Simulation summary

GeO2 [C2221], (110) surface, 13.2 Å film
functional: MACE-MPA-0 (machine-learned potential)
surface energy: 1.11 J/m2

RuCuAg [I4mm], (100) surface, 5.2 Å film
functional: DFT-PBEsol
surface energy: 1.64 J/m2

PtCuAl4 [R-3m], (11-20) surface, 4.1 Å film
functional: PET-MAD-S 1.6 (machine-learned potential)
surface energy: 1.45 J/m2

Ag2CuSn [Pmn21], (100) surface, 4.6 Å film
functional: DFT-r2SCAN
surface energy: 0.75 J/m2

VCo2NiSi2 [P21/m], (010) surface, 7.1 Å film
functional: DFT-r2SCAN
remark: doubtful: it includes the strain energy of another functional's geometry
surface energy: 2.59 J/m2

wurtzite CdTe [P63mc], (10-10) surface, 11.9 Å film
functional: PET-OMat-S+D3(BJ) (machine-learned potential)
surface energy: 0.33 J/m2

orthorhombic barium iodide [Pnma], (001) surface, 10.6 Å film
functional: SevenNet-0 (machine-learned potential)
surface energy: 0.04 J/m2

Tl2BiSbSe4 [C2/m], (010) surface, 6.3 Å film
functional: PET-OMat-S (machine-learned potential)
surface energy: 0.44 J/m2

InScO3 [C2/m], (100) surface, 11.5 Å film
functional: LAK
remark: doubtful: it includes the strain energy of another functional's geometry
surface energy: 0.98 J/m2

BiSb [R3m], (11-20) surface, 11.0 Å film
functional: PBE+D3(BJ)
remark: doubtful: it includes the strain energy of another functional's geometry
surface energy: 0.62 J/m2

iridium ditelluride [C2/m], (010) surface, 6.0 Å film
functional: DFT-PBEsol
surface energy: 1.11 J/m2

Ti2Ni2GeSi [P21/m], (010) surface, 5.5 Å film
functional: DFT (LDA)
remark: doubtful: it includes the strain energy of another functional's geometry
surface energy: 2.88 J/m2

RhNi2Al3 [C2/m], (001) surface, 12.4 Å film
functional: DFT-PBEsol
surface energy: 1.77 J/m2

Ga2AlAsSb2 [P3m1], (11-20) surface, 6.5 Å film
functional: revPBE
remark: doubtful: it includes the strain energy of another functional's geometry
surface energy: 0.45 J/m2

strontium disilicide [I41/amd], (110) surface, 6.1 Å film
functional: vdW-DF-cx
remark: doubtful: it includes the strain energy of another functional's geometry
surface energy: 0.94 J/m2

AuCd-type MoPt, (001) surface, 9.8 Å film
functional: MACE-MPA-0 (machine-learned potential)
surface energy: 2.22 J/m2

TiCu [P4/mmm], (110) surface, 5.6 Å film
functional: DFT-PBEsol
remark: doubtful: it includes the strain energy of another functional's geometry
surface energy: 1.93 J/m2

alpha-molybdenum disilicide [I4/mmm], (110) surface, 9.1 Å film
functional: DFT-PBE
surface energy: 2.14 J/m2

CsCd4P3 [R-3m], (11-20) surface, 8.7 Å film
functional: DFT-PBEsol
surface energy: 0.44 J/m2

LiGaAsI [R3m], (11-20) surface, 8.3 Å film
functional: PBE+D3
remark: doubtful: it includes the strain energy of another functional's geometry
surface energy: 0.48 J/m2

hexagonal zinc(II) selenide, (10-10) surface, 10.4 Å film
functional: PET-OMat-S (machine-learned potential)
surface energy: 0.27 J/m2
experiment: ZnSe (F-43m): surface energy = 0.6 J/m² ((110) face, fracture energy, fracture experiments)

RuSeTe [Pmn21], (100) surface, 9.9 Å film
functional: RPBE
remark: doubtful: it includes the strain energy of another functional's geometry
surface energy: 0.96 J/m2

TiMoC [I-4m2], (100) surface, 4.2 Å film
functional: DFT-PBEsol
surface energy: 2.29 J/m2

Ni3Al2Sb2 [Cm], (010) surface, 7.9 Å film
functional: DFT-r2SCAN
remark: doubtful: it includes the strain energy of another functional's geometry
surface energy: 1.24 J/m2

Au [Im-3m], (111) surface, 17.8 Å film
functional: EAM (force field)
surface energy: 1.15 J/m2
experiment: Au (fcc, Fm-3m): mean surface energy = 1.4 J/m² (solid surface tension)

RuAl2 [I4/mmm], (110) surface, 4.5 Å film
functional: DFT-PBEsol
remark: doubtful: it includes the strain energy of another functional's geometry
surface energy: 2.00 J/m2

stannic oxide [I4/m], (100) surface, 16.2 Å film
functional: PBE+D3
remark: doubtful: it includes the strain energy of another functional's geometry
surface energy: 0.89 J/m2

Al2Cu [P-3m1], (10-10) surface, 12.3 Å film
functional: PET-OMat-S (machine-learned potential)
surface energy: 1.01 J/m2

Pb3SSeTe [Imm2], (010) surface, 6.3 Å film
functional: PET-OMat-S (machine-learned potential)
surface energy: 0.06 J/m2

In2GaAsSb2 [Imm2], (010) surface, 20.2 Å film
functional: DFT-PBE
surface energy: 0.38 J/m2

Zr2InC MAX phase [P63/mmc], (11-20) surface, 6.7 Å film
functional: DFT-PBEsol
surface energy: 2.13 J/m2

MnP-type palladium monogermanide, (001) surface, 12.7 Å film
functional: PET-MAD-S 1.6 (machine-learned potential)
surface energy: 1.21 J/m2